Computed values

We ran r2SCAN on W2CuYO8 (P-1) and found that its electrons per atom (filled shells, Y 4d) is 1.0, its band centre from the valence band top (filled shells, Y 4d) is -5.47 eV, its electrons per atom (filled shells, Cu 3d) is 9.6, its band centre from the valence band top (filled shells, Cu 3d) is -0.82 eV, its electrons per atom (filled shells, W 5d) is 3.1 and its band centre from the valence band top (filled shells, W 5d) is -6.45 eV. We ran r²SCAN+rVV10 on C4H9Br3FMnN (P2_1) and found that its electrons per atom (filled shells, C 2p) is 2.8, its band centre from the valence band top (filled shells, C 2p) is -5.80 eV, its electrons per atom (filled shells, Br 4p) is 5.6, its band centre from the valence band top (filled shells, Br 4p) is -2.08 eV, its electrons per atom (filled shells, F 2p) is 5.4 and its band centre from the valence band top (filled shells, F 2p) is -5.21 eV.